Simulation summary

Compound; System; Theory; Remark; Result
amorphous In-Ga-Zn oxide (In:Ga:Zn = 1:2:1); "Zn atom (bonded to 4 O; to 5 O without the defect; 3.29 Å from the defect) at an O vacancy holding two H (charge 0; as two H on metals; the missing O was bonded to 1 In, 2 Ga and 1 Zn; nearest metals Zn at 1.9 Å, Ga at 2.0 Å, In at 2.2 Å, Ga at 3.0 Å and Ga at 3.2 Å)"; HSE06 on r2SCAN geometries; "such values missed their lab check; a learned potential made the glass; includes a lasting rearrangement of the glass; the sign means little, as η is near 1"; ⁶⁷Zn NMR quadrupolar coupling parameter C_Q 20.6 MHz
Cl-adsorbed Pt(110) (θ = 2.3 Cl/nm², initially adsorbate-free surface); removal of one surface atom as Pt(g), in-plane supercell area: 0.87 nm2; rev-vdW-DF2//r2SCAN+rVV10; "not checked against measurements; an upper bound; its electronic state is in doubt; r2SCAN+rVV10's magnetism here may be an artefact"; ΔE_removal at the most favorable site found, with any ligands drawn from the surface 5.91 eV
the gas-phase reaction CH3C(O)OH + Si(OH)(OSiH3)3 → H2O + Si(OSiH3)3(OC(O)(CH3)); "second reactant: a molecular model of a lone silanol; surface modeled: silica"; ωB97X-D3(BJ); -; "length of the first reactant's hydrogen–oxygen bond undergoing reaction 0.97 Å; MBO of the reacting H–O bond in reactant 1 0.95; length of the reacting Si–O bond in the second reactant 1.63 Å; MBO(Si–O) for the reacting bond in the second reactant 1.34; Hirshfeld charge of the reacting Si atom in the second reactant 0.61 e"
cleavage of SiClCH3* into CH3* and SiCl* on δ-Ni2Si(100) terminated by Ni (axis convention b < a < c); -; harmonic transition-state theory on r2SCAN+rVV10//rev-vdW-DF2; the same calculation in rev-vdW-DF2 missed its lab check on barriers; "log10(k_1/s⁻¹), forward step, T = 200 °C 4.2; log10(k_1/s⁻¹), forward step, T = 300 °C 5.7; log10(k_1/s⁻¹), forward step, T = 400 °C 6.8; log10 of the reverse rate coefficient in s⁻¹ per surface site at 300 °C, for unit coverages of the reacting species 10.6"
dissociative electron ionisation of an isolated TiO(OH)2 molecule giving neutral Ti(OH)2, O⁺ and 2 outgoing electrons; -; r2SCAN-D4//ωB97X-D3(BJ); not checked against measurements; 0 K thermochemical threshold energy 20.77 eV
NiAl(110) with 6.5 Cl per nm² on its terrace; etch step *NiCl + *Cl → NiCl2(g) (the Ni is an adatom, and takes Cl from the terrace), 0.92 nm² cell; transition-state theory on r2SCAN+rVV10; "not checked against measurements; the products lie above the transition state"; "log10 k for crossing the barrier at 25 °C (k in s⁻¹) 8.8; log10 k for crossing the barrier at 250 °C (k in s⁻¹) 10.4; log10 k for crossing the barrier at 600 °C (k in s⁻¹) 11.3"
yttrium-doped wurtzite Al0.67Sc0.33N (4.17% of cation sites); relaxed lattice parameters and positions (zero stress), one Al30Sc16Y2N48 SQS, no configurational averaging; r2SCAN+rVV10; -; "mean in-plane Born effective charge of Al (plane normal to c) 2.65 e; average Born effective charge of Al along the c axis 2.75 e; mean in-plane Born effective charge of Sc (plane normal to c) 3.01 e; average Born effective charge of Sc along the c axis 3.27 e; mean in-plane Born effective charge of Y (plane normal to c) 3.23 e; average Born effective charge of Y along the c axis 3.38 e"
a-SiCN:H with 39 at.% H (modeled as Si36N22C28H54); reaction Si-CH3 + CH3OH → Si-OCH3 + CH4 of one molecule with one Si-CH3 bond, at one 1.86 Å bond picked for a low transition state, with the attacked Si bonded to 2 N and 2 C, and the leaving C to 3 H and 1 Si at angles of 110°, 111° and 112° to the bond, before the molecule comes; r2SCAN+rVV10; the glass is a bond-switching model; "Bader effective charge of the Si being attacked 2.96 e; Bader effective charge of the departing C atom -0.74 e"